{"formula": "TaNbSb2O10", "sg": "Pm, no. 6", "case": "+0.75% (100) biaxial strain", "xc": "GGA-PBEsol", "volume [Å³/atom]": 13.9}